When gaseous HfCp2F (name: bis(cyclopentadienyl)fluorohafnium) is calculated with ωB97X-D3(BJ), the Hirshfeld charge of the hafnium atom is 0.44 e, the Hirshfeld (stockholder) charge per cyclopentadienyl fragment is -0.06 e, the Hirshfeld charge of the fluorine atom is -0.32 e, the Hirshfeld spin population ρ_spin(Hf) is 0.75, the Hirshfeld spin population on each cyclopentadienyl ligand is 0.12 and the Hirshfeld spin population ρ_spin(F) is 0.01. We ran r2SCAN+rVV10 on initially bare (10-10)-oriented GaN after a surface uptake of 1.0 × 10¹⁴ HCl/cm² (0.99 nm² surface cell) and found that its average Bader charge on added H atoms coordinated to 1 N is 0.38 e and its d(H-N), mean for added H bonded to 1 N is 1.021 Å. When an O_C-B_C pair in 4H-silicon carbide (most stable configuration of each charge state) is calculated with r²SCAN (remark: not checked against measurements), the lowest of the three principal elastic dipole components, charge +1, Fermi level pinned to the VBM (positive = lattice dilation) is 4.4 eV, the intermediate principal value of the elastic dipole tensor (positive = expansive) for charge state +1, Fermi level at the VBM is 5.2 eV and the maximum eigenvalue of the elastic dipole tensor Pij for q = +1 and EF = E_VBM (positive = expansive) is 7.3 eV. We ran r2SCAN on r2SCAN+rVV10 geometries on one CO molecule in amorphous SiO2 structure of typical density obtained via bond-switching moves (lowest-energy solute site in one amorphous cell, centred 3.26 Å from the nearest atom of the solute-free host, minimum solute–host separation r(C–O) = 3.13 Å) (remark: not checked against measurements; the glass is a bond-switching model) and found that its incorporation energy E_inc (free-gas reference, negative means bound) is -0.11 eV.